First-principles data

Task: estimate the r2SCAN+rVV10 result for a free-standing (111) slab of nonpolar orthorhombic (Pbcn) Hf0.5Zr0.5O2 with 2 cation layers (clean slab, Hf and Zr on alternating planes, indexed to a 4.9 × 5.7 × 5.2 Å bulk cell) (remark: not checked against measurements; it may have no barrier to the lower form; only metastable).
Answer: average cation Bader charge in cation layer 1 (counted from the surface with the higher vacuum level) 2.62 e and average cation Bader charge in cation layer 2 (counted from the surface with the higher vacuum level) 2.62 e